clean (001)-oriented C54 TiSi$_{2}$ surface, surface Si atom (bonded to 2 Si and 4 Ti, and to S of the adsorbate; 0.1 Å below the adsorbate-free surface's top heavy atom) beside adsorbed atomic S, coverage 0.64 per nm² by r2SCAN+rVV10 (remark: the thin slab distorts; the surface is metastable, as it has a lower form) -> d$_{min}$(Si–Si) 2.41 angstrom, max. Si-Si bond distance 2.44 angstrom, distance from Si to its nearest bonded Ti neighbour 2.54 angstrom, maximum Si–Ti bond length 3.05 angstrom, Si–S bond length to the adsorbate 2.23 angstrom
pristine p(2×2)-reconstructed Si(100) with buckled dimers, surface Si atom (bonded to 3 Si, and to N of the adsorbate; 0.3 Å below the adsorbate-free surface's top heavy atom; one of 2 alike) beside intact adsorbed Ta(NtBu)(NEt2)3, coverage 0.42 per nm² by r2SCAN+rVV10 (remark: at best metastable, as a reacted form is lower) -> d$_{min}$(Si–Si) 2.36 angstrom, max. Si-Si bond distance 2.39 angstrom, Si–N bond length to the adsorbate 1.88 angstrom
bare Si0.5Ge0.5(100), with buckled dimers (p(2×2)), surface Si atom (bonded to 2 Si and Ge, and to O of the adsorbate; 0.7 Å below the adsorbate-free surface's top heavy atom) beside intact adsorbed H2O, coverage 0.82 per nm² by r2SCAN+rVV10 (remark: one random arrangement of the alloy) -> d$_{min}$(Si–Si) 2.35 angstrom, max. Si-Si bond distance 2.36 angstrom, silicon–germanium bond length 2.49 angstrom, Si–O bond length to the adsorbate 1.97 angstrom